{"formula": "2H-AlN", "case": "vacancy–gallium defect pair (VAl–GaAl), charge 0, spin 3/2, about Cs symmetry, nucleus: Al with 4 N at 1.87 to 1.89 Å, 1.88 Å from the atom with the most spin, mean of 2 alike", "xc": "DD-PBE0 on HSE06 geometries", "remark": "the isotropic part lacks core polarization", "²⁷Al isotropic hyperfine coupling constant [MHz]": -7.32, "²⁷Al anisotropic hyperfine constant b (A∥ = a + 2b) [MHz]": 0.45}